First-principles data

| Compound | Space group | Theory | Result |
|---|---|---|---|
| YbRu2P2 | I4/mmm | DFT-r2SCAN | imaginary part of the dielectric constant due to interband transitions at 3 eV 13; imaginary part of the dielectric constant due to interband transitions at 5 eV 8.6 |
| Pd6Ge2S | P-62m | DFT-r2SCAN | imaginary part of the dielectric constant due to interband transitions at 3 eV 10; imaginary part of the dielectric constant due to interband transitions at 5 eV 6.8 |
| BaRu4Sn6 | I-42m | DFT-r2SCAN | imaginary part of the dielectric constant due to interband transitions at 0.5 eV 42; imaginary part of the dielectric constant due to interband transitions at 0.75 eV 13; imaginary part of the dielectric constant due to interband transitions at 1 eV 12; imaginary part of the dielectric constant due to interband transitions at 1.25 eV 16; imaginary part of the dielectric constant due to interband transitions at 1.5 eV 18; imaginary part of the dielectric constant due to interband transitions at 2 eV 17 |
| PdPt5Sb2 | Pbam | DFT-r2SCAN | imaginary part of the dielectric constant due to interband transitions at 0.5 eV 58; imaginary part of the dielectric constant due to interband transitions at 0.75 eV 36; imaginary part of the dielectric constant due to interband transitions at 1 eV 28; imaginary part of the dielectric constant due to interband transitions at 1.25 eV 29; imaginary part of the dielectric constant due to interband transitions at 1.5 eV 32; imaginary part of the dielectric constant due to interband transitions at 2 eV 31 |
| RhIrAl2 | P4/mmm | DFT-r2SCAN | imaginary part of the dielectric constant due to interband transitions at 3 eV 12; imaginary part of the dielectric constant due to interband transitions at 5 eV 6.4 |
| Sr2MgSbO6 | Fm-3m | DFT-r2SCAN | imaginary part of the dielectric constant due to interband transitions at 3 eV 0.03; imaginary part of the dielectric constant due to interband transitions at 5 eV 0.08 |
| Ba2Pd2Bi | Immm | r2SCAN+rVV10 | imaginary part of the dielectric constant due to interband transitions at 3 eV 9.9; imaginary part of the dielectric constant due to interband transitions at 5 eV 6.7 |
| W2FePt | P4/mmm | DFT-r2SCAN | imaginary part of the dielectric constant due to interband transitions at 0.5 eV 88; imaginary part of the dielectric constant due to interband transitions at 0.75 eV 58; imaginary part of the dielectric constant due to interband transitions at 1 eV 50; imaginary part of the dielectric constant due to interband transitions at 1.25 eV 49; imaginary part of the dielectric constant due to interband transitions at 1.5 eV 44; imaginary part of the dielectric constant due to interband transitions at 2 eV 30 |